Computed values

At the r²SCAN level, Cu11In9 in #10 shows an electronic density of states at the Fermi level N(EF) of 0.22 per eV per atom. According to r2SCAN+rVV10, TlHgIrCl6 in #149 has a heat of formation of -0.88 eV per atom. At the r2SCAN+rVV10 level, K5CuP2 in #166 shows a heat of formation of -0.40 eV per atom. According to r²SCAN, La2Rh3PdGe4 in P-4m2 has an absorption cross section per unit volume of a small sphere in water from 400 to 700 nm of 22 μm²/μm³ and an absorption cross section per unit volume of a small sphere in water from 700 to 1350 nm of 6.5 μm²/μm³. At the HSE level, Cs2CdBr2F2 in #139 shows a calculated minimum direct band gap of 4.63 eV, a calculated Eg (with SOC) of 4.39 eV and a calculated SOC-corrected minimum direct gap of 4.43 eV. At the r²SCAN level, Pd2AgSb2 in #12 shows a Bader partial charge averaged over Pd sites of -0.38 e, a Bader partial charge averaged over Ag sites of 0.04 e and a Bader partial charge averaged over Sb sites of 0.36 e. According to r2SCAN+U, FeHP2O7 in #14 has a Fe 3d orbital occupancy per atom of 5.6, an occupied Fe 3d band center relative to the valence band maximum of -5.72 eV, a H 1s orbital occupancy per atom of 0.4, an occupied H 1s band center relative to the valence band maximum of -7.68 eV, a P 3p orbital occupancy per atom of 1.1 and an occupied P 3p band center relative to the valence band maximum of -5.47 eV. At the r²SCAN level, NiRuAl2 in #225 shows an electronic density of states at the Fermi level N(EF) of 0.40 per eV per atom. At the r²SCAN level, Y3CrGa3Ge2 in P-62m shows a heat of formation of -0.68 eV per atom. According to r2SCAN+SOC, Fr2NaLuCl6 in #225 has a valence-band spin splitting of 0.00 meV, a valence-band linear Rashba/Dresselhaus spin-splitting coefficient of 0.00 eV Å, a magnitude of the conduction-band spin splitting of 0.00 meV and a spin-splitting coefficient αCB of 0.00 eV Å. At the r²SCAN level, YCo2Ni in R-3m shows a plasma frequency of 2.09 eV, a Fermi-surface rms average of vF of 2.23 ×10⁵ m/s, a ρλ of 28.1 ×10⁻¹⁶ Ω m², a minimum unscreened plasma frequency of 1.11 eV, a largest intraband plasma frequency of 2.44 eV and a best-axis ρλ of 21.4 ×10⁻¹⁶ Ω m². At the r²SCAN level, FeRhCu in #129 shows a bulk modulus B0 of 192 GPa.